Relaxed structures from a DFT study of an ordered monolayer of the thiol C4H10S (R-SH → RS* + ½ H2, R = butyl) on bare tetragonal W2N(001), of the β-Mo2N type

They can include metastable forms, forms that only their symmetry keeps from distorting, and reference structures, such as a clean host or a free molecule. Many lattices were held, and may come from another functional. Learned potentials proposed many of the starting structures, and made any amorphous part.

A slab (4 C, 9 H, 4 N, 1 S and 8 W atoms), relaxed in rev-vdW-DF2 with the first 6 atoms held:
26
Lattice="3.0256 -3.0256 0 3.0256 3.0256 0 0 0 30" pbc="T T F"
W 3.026 0 1
N 1.513 -1.513 1.143
W 0 0 1.286
W 1.513 1.513 2.96
N 3.026 0 3.103
W 1.513 -1.513 3.246
W 6.025 -0.007 5.15
N 1.517 1.498 5.069
W 3.028 -0.053 5.353
W 1.553 -1.451 7.046
W 1.597 1.344 7.158
N 5.955 -0.013 7.296
S 2.15 -0.129 9.135
H 5.874 -0.033 9.859
C 0.78 -0.218 10.375
H 3.802 1.762 10.726
H 3.93 -1.236 11.152
C 1.003 0.755 11.527
H 2.038 0.651 11.903
H 5.04 0.594 12.302
C 3.05 -2.511 12.68
H 3.164 2.499 13.034
H 3.105 -0.505 13.545
C 3.245 -1.553 13.855
H 4.26 -1.642 14.275
H 2.529 -1.763 14.665

A slab (4 C, 9 H, 4 N, 1 S and 8 W atoms), relaxed in rev-vdW-DF2 with the first 6 atoms held:
26
Lattice="3.0256 -3.0256 0 3.0256 3.0256 0 0 0 30" pbc="T T F"
W 3.026 0 1
N 1.513 -1.513 1.143
W 0 0 1.286
W 1.513 1.513 2.96
N 3.026 0 3.103
W 1.513 -1.513 3.246
N 1.528 1.509 5.067
W 3.034 -2.998 5.153
W 3.078 -0.005 5.356
W 4.48 1.476 7.052
W 1.689 1.428 7.158
N 3.046 -2.928 7.295
S 3.13 0.893 9.148
H 0.245 0.199 9.854
C 3.067 2.275 10.377
H 5.049 -0.723 10.73
H 2.045 -0.94 11.154
C 1.008 -0.985 11.532
H 3.886 1.022 11.935
H 3.987 -1.973 12.26
C 0.814 0.033 12.66
H 5.816 -0.007 13.004
H 2.803 -0.143 13.553
C 1.744 -0.191 13.853
H 1.574 -1.181 14.309
H 1.581 0.569 14.635

A slab (8 C, 18 H, 12 N, 2 S and 24 W atoms), relaxed in rev-vdW-DF2 with the first 18 atoms held:
64
Lattice="-3.0256 9.0769 0 -6.0513 0 0 0 0 30" pbc="T T F"
W -3.026 0 1
W -6.051 3.026 1
W -3.026 6.051 1
N -1.513 1.513 1.143
N -4.538 4.538 1.143
N -7.564 7.564 1.143
W 0 0 1.286
W -3.026 3.026 1.286
W -6.051 6.051 1.286
W -4.538 1.513 2.96
W -1.513 4.538 2.96
W -4.538 7.564 2.96
N -3.026 0 3.103
N -6.051 3.026 3.103
N -3.026 6.051 3.103
W -1.513 1.513 3.246
W -4.538 4.538 3.246
W -7.564 7.564 3.246
W -6.057 6.033 5.038
N -4.559 1.511 5.105
N -7.556 4.528 5.069
W -2.98 3.046 5.179
N -4.573 7.552 5.184
W -3.041 9.075 5.22
W -3.058 6.048 5.315
W -3 0.048 5.361
W -6.022 3.063 5.353
W -4.579 4.58 7.004
W -7.57 7.478 6.966
W -1.553 1.469 7.056
W -4.511 1.612 7.117
W -1.655 4.593 7.134
N -5.992 6.077 7.175
W -4.334 7.743 7.25
N -5.87 0.124 7.426
N -3.018 3.047 7.403
S -2.728 6.201 8.758
S -2.324 0.153 9.053
H -0.177 0.038 10.201
H -4.946 5.057 10.217
C -1.173 0.408 10.495
H -2.659 3.929 10.512
H -1.101 1.498 10.638
C -2.407 6.067 10.598
H -7.36 6.092 10.688
H -4.846 2.647 10.876
C -3.005 4.773 11.142
H -2.828 6.963 11.078
C -4.535 4.775 11.207
H -3.742 0.423 11.47
H -4.942 7.735 11.52
C -5.11 3.421 11.617
H -6.209 3.458 11.685
C -4.745 8.799 11.745
H -4.865 5.555 11.918
H -2.594 4.595 12.155
C -2.997 0.368 12.284
H -3.964 8.816 12.532
H -2.777 1.414 12.57
H -4.721 3.099 12.598
H -6.888 7.661 13.191
C -6.615 8.692 13.473
H -4.499 0.11 13.851
H -5.899 8.629 14.308

A slab (8 C, 18 H, 12 N, 2 S and 24 W atoms), relaxed in rev-vdW-DF2 with the first 18 atoms held:
64
Lattice="-3.0256 9.0769 0 -6.0513 0 0 0 0 30" pbc="T T F"
W -3.026 0 1
W -6.051 3.026 1
W -3.026 6.051 1
N -1.513 1.513 1.143
N -4.538 4.538 1.143
N -7.564 7.564 1.143
W 0 0 1.286
W -3.026 3.026 1.286
W -6.051 6.051 1.286
W -4.538 1.513 2.96
W -1.513 4.538 2.96
W -4.538 7.564 2.96
N -3.026 0 3.103
N -6.051 3.026 3.103
N -3.026 6.051 3.103
W -1.513 1.513 3.246
W -4.538 4.538 3.246
W -7.564 7.564 3.246
W -6.047 0.004 5.03
N -4.54 1.486 5.093
N -1.514 4.541 5.106
N -4.525 7.57 5.088
W -3.051 3.013 5.182
W -6.021 6.095 5.205
W -6.055 3.03 5.342
W -2.991 0.012 5.361
W -2.979 6.068 5.353
W -1.51 1.484 6.989
W -4.598 4.486 7.035
N -6.042 0.078 7.135
W -7.496 4.537 7.119
W -7.663 7.555 7.071
W -4.449 1.664 7.157
W -4.501 7.463 7.18
N -2.913 3.089 7.396
N -6.063 6.077 7.418
S -5.553 3.113 8.935
S -2.998 7.071 9.151
H -6.056 0.371 9.615
C -3.089 8.554 10.255
H -3.63 3.374 10.381
H -5.232 8.413 10.413
C -4.712 3.355 10.584
H -4.985 5.49 10.573
H -7.29 4.455 10.724
H -8.24 8.523 10.892
H -1.574 1.627 11.112
C -4.365 8.561 11.087
H -4.95 2.463 11.186
C -5.197 4.64 11.247
C -6.679 4.635 11.629
H -6.935 6.791 11.585
C -1.515 0.802 11.847
H -4.36 7.712 11.795
H -3.666 0.617 12.139
H -4.585 4.806 12.157
H -6.879 3.79 12.314
C -7.116 5.949 12.272
H -0.618 0.998 12.464
H -2.138 5.942 12.519
C -2.758 0.807 12.736
H -2.889 1.775 13.246
H -6.555 6.148 13.201
H -2.699 0.023 13.508

A slab (8 C, 18 H, 12 N, 2 S and 24 W atoms), relaxed in rev-vdW-DF2 with the first 18 atoms held:
64
Lattice="-3.0256 9.0769 0 -6.0513 0 0 0 0 30" pbc="T T F"
W -3.026 0 1
W -6.051 3.026 1
W -3.026 6.051 1
N -1.513 1.513 1.143
N -4.538 4.538 1.143
N -7.564 7.564 1.143
W 0 0 1.286
W -3.026 3.026 1.286
W -6.051 6.051 1.286
W -4.538 1.513 2.96
W -1.513 4.538 2.96
W -4.538 7.564 2.96
N -3.026 0 3.103
N -6.051 3.026 3.103
N -3.026 6.051 3.103
W -1.513 1.513 3.246
W -4.538 4.538 3.246
W -7.564 7.564 3.246
W -6.047 0.002 5.031
N -4.539 1.484 5.093
N -1.513 4.54 5.106
N -4.525 7.569 5.087
W -3.05 3.013 5.181
W -6.022 6.096 5.205
W -6.055 3.028 5.341
W -2.991 0.011 5.362
W -2.977 6.068 5.353
W -1.509 1.485 6.988
W -4.598 4.488 7.033
N -6.042 0.077 7.136
W -7.493 4.534 7.119
W -7.662 7.554 7.072
W -4.45 1.663 7.157
W -4.498 7.463 7.18
N -2.913 3.089 7.394
N -6.062 6.078 7.417
S -5.558 3.12 8.933
S -2.996 7.072 9.154
H -6.058 0.371 9.615
C -3.078 8.556 10.257
H -3.645 3.398 10.387
H -5.219 8.419 10.446
C -4.728 3.376 10.585
H -5.001 5.51 10.566
H -7.31 4.502 10.694
H -8.22 8.531 10.882
H -1.537 1.628 11.147
C -4.341 8.56 11.107
H -4.965 2.485 11.191
C -5.22 4.661 11.24
C -6.707 4.662 11.608
H -6.922 6.822 11.603
H -4.329 7.707 11.811
C -1.475 0.798 11.876
H -3.625 0.641 12.193
H -4.617 4.829 12.155
H -6.921 3.809 12.278
C -7.137 5.97 12.267
H -0.568 0.984 12.483
H -2.166 5.979 12.485
C -2.707 0.809 12.78
H -6.598 6.138 13.215
H -2.816 1.772 13.305
H -2.649 0.015 13.542
